Simulation summary

HSE gives O interstitial near the amorphous HfO2/amorphous InGa3Zn2O8 interface (d = 2.5 Å from interface 1 (a-HfO2 side), Hf_2O_1 neighbour shell at q = +2, Hf_3Zn_1 at q = -2) (remark: one site in one model; a metastable level; the defect moves or rebonds away from this site; its depth differs with its charge; this method missed its lab check) an E(+2/+1) − E_V, with E_V of amorphous InGa3Zn2O8 of 1.47 eV, a conduction band minimum of amorphous InGa3Zn2O8 minus the (+2/+1) charge transition level of 1.39 eV, an E(+2/+1) − E_V, with E_V of amorphous HfO2 of 0.93 eV and a conduction band minimum of amorphous HfO2 minus the (+2/+1) charge transition level of 4.63 eV.

r²SCAN predicts that In interstitial near the amorphous Al2O3/amorphous InGa3Zn2O8 interface (2.8 Å into the amorphous InGa3Zn2O8 from interface 1, bonded to 6 O at charge +3, bonded to 1 Ga + 3 O at charge +1) (remark: one site in one model; one charge is only metastable; the glass itself may hold the carrier; includes a wider rearrangement of the stack; not converged with the cell's size; the same calculation in HSE06 missed its lab check) has an E(+3/+2) − E_V, with E_V of amorphous InGa3Zn2O8 of 1.99 eV and an E(+3/+1) − E_V, with E_V of amorphous InGa3Zn2O8 of 1.84 eV.